VNbN (P3m1, #156) / GGA-PBEsol / formation energy -0.95 eV per atom
layered LiNiO2 (R-3m) / LDA / magnetic moment 0.25 μB per atom